Task: estimate the r²SCAN result for Ag<sub>3</sub>Pd<sub>5</sub> [C2/m, monoclinic] (C2/m order with 54% unlike pairs).
Answer: ρ 11.29 g/cm3, average nearest-neighbor distance 2.784 Å, a 19.09 Å, lattice parameter b 2.784 Å, c 4.891 Å and angle between the a and c axes of the conventional cell 104.3 degrees

Q: What does PBEsol give for Zr<sub>3</sub>As<sub>4</sub> [I-43d, cubic] (-2.4% uniaxial strain along [001])?
A: The average volume per atom is 18.6 Å³ per atom.

Q: What does MACE-MPA-0 (machine-learned potential) give for YIr2GeP [I4mm]?
A: The average volume per atom is 16.7 Å³ per atom.

Q: What does HSE06 give for Heusler NbCo<sub>2</sub>Sn?
A: The total magnetic moment per atom is 0.75 μB/atom.
Experimentally, it has a saturation moment per atom of 0.13 μB (L2_1).